crystal & space group & system & method & remark & result \\
\hline
the reaction Ru(CH2CHCHCH2)(PhEt)* → Ru(CH2CHCHCH)(PhEt)* + H* on Ru(10-15) & - & PhEt: ethylbenzene & harmonic transition-state theory on r²SCAN+rVV10//rev-vdW-DF2 & the same calculation in rev-vdW-DF2 missed its lab check on barriers; an adsorbate's ring lies on the surface, and has nearly left its metal & log10 of the reverse rate constant in s⁻¹ at 300 °C, per site at unit coverages -9.1 \\
uncovered (110) face of tantalum & - & Mo atom (in F4Mo; bonded to 4 F, and to 2 Ta of the surface) of reacted MoF6 (split into F4Mo (on Ta) and 2 × F (on Ta)), coverage 0.81 per nm² & PBEsol ΔSCF on r²SCAN+rVV10 geometries & its lab check passed, but had no case like this; its calibration, in a metal, may not carry over; other products may be lower; less sure for a transition metal in a compound & Mo 3d5/2 BE (vs. EF, one-point calibration to experiment) 228.23 eV \\
an N dangling bond (backed by three Ga) with added F near the interface of Al2O3 on GaN(0001) & - & 1.2 Å into the GaN from interface 2, the N face, (000-1), of GaN against Al2O3 & r2SCAN meta-GGA & one site in one model; a lower structure may be missing; the passivant doesn't stay bonded at the defect; the defect moves or rebonds away from this site; its depth differs with its charge; the same calculation in HSE06 missed its lab check & ε(0/-1) − E_VBM, GaN 0.14 eV; ε(-1/-2) − E_VBM, GaN 1.15 eV \\
reaction MoCp(CO)2(NO)* → Mo(cyclo[CCHCHCHCH])(CO)2(NO)* + H* on Mo(110) precovered with 4.6 NH per nm² & - & 1.75 nm² cell & optB88-vdW//rev-vdW-DF2 & the same calculation in rev-vdW-DF2 missed its lab check on clean surfaces' barriers; an adsorbed state may be short-lived; the barrier may be far too high, as the path may not begin at the reactant's lowest pose & intrinsic activation energy of the surface step, from the adsorbed reactant 1.17 eV \\
amorphous gallium zinc oxide with an atomic Ga:Zn ratio of 1:5 & - & Zn atom (bonded to 5 O; 3.60 Å from the defect) at an O vacancy holding one H (charge +1; as H on metal; the missing O was bonded to 4 Zn; nearest metals Zn at 1.9 Å, Zn at 2.0 Å, Zn at 2.0 Å, Zn at 2.4 Å and Zn at 3.1 Å) & r2SCAN meta-GGA & such values missed their lab check; a learned potential made the glass & zinc-67 quadrupolar coupling C_Q 18.2 MHz; asymmetry parameter η of the electric field gradient tensor 0.19 \\
AlAs & F4̄3m & in shear on (110) along [001], other stresses relaxed & r2SCAN meta-GGA & - & strain energy at 1.4% shear strain 0.8 meV/atom; strain energy at 3.5% shear strain 5.1 meV/atom; strain energy at 7% shear strain 20.5 meV/atom; strain energy at 10.5% shear strain 46.3 meV/atom; strain energy at 14% shear strain 82.7 meV/atom; strain energy at 17.5% shear strain 130.0 meV/atom \\
diamond-cubic Ge & Fd3̄m & pair made of a substitutional As dopant and a substitutional N dopant (As_Ge–N_Ge), at the measured lattice, charge 0, C3v symmetry, local vibrational mode: the only one, 2-fold degenerate & r2SCAN meta-GGA & - & harmonic wavenumber 573 cm⁻¹; harmonic vibrational frequency (64-site supercell, single k-point) 589 cm⁻¹; ν̃_harm (¹⁴N → ¹⁵N at the defect's N) 555 cm⁻¹ \\
c-In₂O₃ & - & pair made of W substituting for In and an In vacancy (W_In–V_In), charge +1, spin 1/2, on the In site with 6 O at a mean 2.18 Å and the In site with 6 O at a mean 2.19 Å, about C1 symmetry & DD-PBE0 on HSE06 geometries & this charge is never the stable one & net spin magnetization summed over all In sites -0.02 electrons; net spin magnetization summed over all O sites 1.02 electrons; net spin magnetization summed over all W sites 0.00 electrons \\
interstitial Cu near the interface of amorphous SiO2 on amorphous InGaZnO4 & - & 0.2 Å into the amorphous InGaZnO4 from interface 2, bonded to 4 O at charge +3, bonded to 2 O at charge +1 & HSE06 hybrid DFT & one site in one model; one charge is only metastable; the glass itself may hold the carrier; not converged with the cell's size & (+3/+2) charge transition level above the VBM of amorphous InGaZnO₄ -0.29 eV; thermodynamic transition level (+3/+2), energy below the conduction band minimum of amorphous InGaZnO₄ 2.92 eV; (+3/+2) charge transition level above the VBM of amorphous SiO₂ 0.86 eV; thermodynamic transition level (+3/+2), energy below the conduction band minimum of amorphous SiO₂ 6.61 eV \\
TiN & Fm-3m & C trapped at a vacancy of N, C next to 6 Ti & r2SCAN meta-GGA & not checked against measurements & binding energy Eb between the vacancy and the C interstitial (zero-point vibrations omitted, positive if binding is favourable) 7.12 eV; interstitial C–vacancy binding energy including zero-point energy (positive = attractive) 7.12 eV \\
cubic GaP & - & pair made of N substituting for P and an interstitial H atom (N_P–Hᵢ), charge 0, spin 1/2, about C3v symmetry, nucleus: Ga with 1 H at 2.12 Å and 3 P at 2.33 Å, with the most spin & PBEsol on HSE06 geometries & the isotropic part lacks core polarization & ⁶⁹Ga isotropic hyperfine coupling 846 MHz; b(⁶⁹Ga) (axial hf term, A∥ = a + 2b) 94.0 MHz \\
InGaZnO4 & P2/m & N on O's site next to N on O's site, Ga and Zn ordered in rows, charge +2, spin 1, on the O site with 2 Ga and 2 Zn at a mean 1.99 Å and the O site with 3 In and 1 Zn at a mean 2.12 Å, about C1 symmetry, nucleus: O with 2 Ga at 1.90 to 1.96 Å and 2 Zn at 2.02 to 2.10 Å, 3.64 Å from the atom with the most spin & r²SCAN on HSE06 geometries & the ground state is unsure & ¹⁷O quadrupole coupling constant 3.40 MHz; net spin within the atom's Voronoi cell 0.017 electrons \\
amorphous In-Ga oxide (In:Ga = 1:5) & - & O atom (bonded to 1 In and 2 Ga; 2.92 Å from the defect) at an O vacancy holding one H (charge -1; as H on metal; the missing O was bonded to 1 In and 2 Ga; nearest metals In at 1.9 Å, Ga at 2.0 Å, Ga at 2.8 Å, Ga at 3.5 Å and Ga at 3.6 Å) & r2SCAN meta-GGA & such values missed their lab check; a learned potential made the glass; it may ionize in a larger cell; metals trap two of the electrons, and in HSE06 such forms are almost never as stable as charge +1 & nuclear quadrupole coupling constant C_Q of ¹⁷O 4.91 MHz; asymmetry parameter η of the electric field gradient tensor 0.68 \\
pristine Si₀.₅Ge₀.₅(100) with buckled dimers in a p(2×2) arrangement & - & O atom (in OH; bonded to H, and to Si and Ge of the surface) of reacted H2O2 (split into OH (on Ge and Si) and OH (on Si)), coverage 0.82 per nm² & r²SCAN+rVV10 & one random arrangement of the alloy; other products may be lower & O-H bond distance 0.97 Å; length of the O-Si bond to the substrate 1.73 Å; length of the O-Ge bond to the substrate 2.14 Å; Δz above the uppermost heavy atom of the adsorbate-free surface 0.4 Å \\
CHC(O)CCHCHC* fragmentation step giving CCHCHCCO* + CH* on an Pt(111) slab & - & - & r²SCAN+rVV10//rev-vdW-DF2 & not checked against measurements & reaction energy relative to isolated adsorbed species, without coadsorbate interactions -0.84 eV \\
amorphous In-Ga-Zn oxide (In:Ga:Zn = 1:2:1) & - & Ga atom (bonded to 4 O; 3.49 Å from the defect) at an O vacancy holding one H (charge -1; as H on metal; the missing O was bonded to 1 In, 1 Ga and 1 Zn; nearest metals Ga at 1.8 Å, Zn at 2.1 Å, In at 2.6 Å, Zn at 3.0 Å and Ga at 3.2 Å) & LAK on r²SCAN geometries & such values missed their lab check; a learned potential made the glass; it may ionize in a larger cell; metals trap two of the electrons, and in HSE06 such forms are almost never as stable as charge +1 & NQCC C_Q for Ga-71 22.2 MHz \\
cuprite (Cu₂O) & - & Sc substituting for Cu (Sc_Cu) & r2SCAN meta-GGA & - & number of unpaired spins in charge state +2 0.0; number of unpaired spins in charge state +1 1; number of unpaired spins in charge state 0 0.0; local magnetic moment on the Sc atom in charge state +1, within its PAW sphere 0.02 Bohr magnetons \\
wurtzite AlN & P6₃mc & pair made of Ca substituting for Al and an interstitial H atom (Ca_Al–Hᵢ), charge -1, spin 1/2, about Cs symmetry, nucleus: N with 4 Al at 1.88 to 1.92 Å, 2.16 Å from the atom with the most spin & HSE06 hybrid DFT & this charge is never the stable one & isotropic part of the nitrogen-14 hyperfine tensor 9.89 MHz; dipolar hyperfine coupling T of ¹⁴N (A∥ = A_iso + 2T) 2.75 MHz; ¹⁴N nuclear quadrupole coupling constant -0.15 MHz; ηQ 0.23; net spin within the atom's Voronoi cell 0.048 electrons; PAW-sphere s spin population of the atom 0.004 electrons \\
beta-Ga2O3 & C2/m & Sr on Ga's site, on the Ga site with 6 O neighbours at a mean 2.00 Å, net spin 1 μB at charge +2 and 2 μB at charge +1 & HSE06 hybrid DFT & the same atoms are lower as another defect; the spin is unsure; may be a broken-symmetry spin state; the carrier changes its orbital on the way; the host also self-traps holes; from an extrapolated curve; such barriers missed their lab check, and real ones can be far lower & Eb (Marcus), hole capture, q = +1 0.14 eV \\
N substituting for C close to the interface of SiO₂ with the polar 4H-SiC surfaces & - & 3.9 Å into the 4H-SiC from interface 1, the Si face, (0001), of 4H-SiC against SiO2 & HISS & one site in one model; the same calculation in HSE06 missed its lab check & (+1/-1) charge transition level above the VBM of 4H-SiC 3.61 eV \\
first-order saddle point in the aqueous H₃O⁺ acid hydrolysis of the Al-N bond of the AlF₂(H₂O)-NHAl(OH)₂(H₂O) cluster modelling AlN & - & 3 further explicit waters, etchant at 1 mol/L, hydrolysis; at this point: Al-N breaks & B3LYP-D4/C-PCM & - & r(Al–N_leaving) 3.263 Å; magnitude of the imaginary vibrational frequency 66 cm⁻¹ \\
zinc-blende SiC & - & pair made of B substituting for C and B substituting for Si (B_C–B_Si), 3C polytype, charge -1, spin 1/2, about C3v symmetry, nucleus: Si with 3 C at 1.89 to 1.92 Å and 1 B at 1.93 Å, 1.93 Å from the atom with the most spin, mean of 3 alike & PBEsol on HSE06 geometries & the isotropic part lacks core polarization & ²⁹Si isotropic hf coupling (Axx + Ayy + Azz)/3 8.62 MHz; anisotropic ²⁹Si hyperfine constant b (A∥ = a + 2b) -1.11 MHz \\
CH₂CCH₂O(ads) → CH₂CCH₂(ads) + O(ads) on the Co(0001) surface & - & - & rev-vdW-DF2 & not checked against measurements; the program warned about an electronic state & reaction energy relative to isolated adsorbed species, without coadsorbate interactions -0.64 eV \\
Ta₄N₅ & I4/m & F diffusing interstitially, on the way F takes a site of N and pushes that atom out, in the fastest direction, along [001], under 1 bar of F2, as if the solution stayed dilute and no compound formed & r²SCAN + harmonic transition-state theory & not checked against measurements; one hop wasn't confirmed by a DFT saddle, so a barrier may be higher & log₁₀ of the permeability Φ (atoms m⁻¹ s⁻¹) at 100 °C -21.2; log₁₀ of the permeability Φ (atoms m⁻¹ s⁻¹) at 400 °C -3.6; log₁₀ of the permeability Φ (atoms m⁻¹ s⁻¹) at 800 °C 4.7 \\